Simulation summary

GAM run on MnCr₂SnO₆ (space group R3) finished: largest local spin magnetic moment μ_spin = 4.501 μB
HSE06+D3(BJ) run on Y₆S₃Te₅Se (space group Cm) finished: calculated band gap = 1.94 eV
HSE06 hybrid DFT run on rock-salt lead selenide (space group Fm3̄m), Hf at the Pb position, substitution level 1/16 finished: calculated largest energy gap near the Fermi level = 1.115 eV, calculated highest occupied to lowest unoccupied eigenvalue gap = 0.000 eV [experiment: undoped PbSe (cubic, Fm-3m): band gap = 0.28 eV]
r2SCAN meta-GGA run on Y₅Ru₄Ni (space group P4/mmm), (1 1 0) face, 9.5 Å thick finished: work function = 3.56 eV
HSE06 hybrid DFT run on filled beta-Mn-type Mo₃Ni₂N, neutral Mo vacancy defect, 24-atom simulation cell, with respect to the elemental phases (remark: doubtful: it includes the strain energy of another functional's geometry) finished: ΔEf = 2.98 eV
OFR2 run on Sr₃Al₂SnO₉ (space group P3̄m1), Si at the Al position, x_Si = 16.7% (remark: doubtful: the average over energy may be far from the value at the Fermi level itself, and can even change the other way) finished: electronic density of states near the Fermi level (within about 0.4 eV) = 0.501 states/eV per atom
DFT (PBEsol) run on Mg₈ScPt₆ (space group R3̄), (112̄0) face, 7.7 Å thick finished: electronic density of states near the Fermi level (within about 0.2 eV) = 0.430 states/eV per atom
HISS run on ZrCo₂Ni₄ (space group I4/mmm) finished: electronic density of states near the Fermi level (within about 0.2 eV) = 0.345 states/eV per atom, spin polarization around the Fermi energy = -22.88 %, largest local spin magnetic moment μ_spin = 2.184 μB